Calculated properties

With DFT (r2SCAN), we obtain for an extra Cl atom in amorphous Ru72B28 (mean over cells) (remark: not checked against measurements; a most stable site has a host atom moved to another place, and a lower one may have been missed; one hop may have a higher saddle; leaves out a cell with no converged saddle; a learned potential made the glass) a zero-point correction to the activation energy of diffusion of -0.01 eV.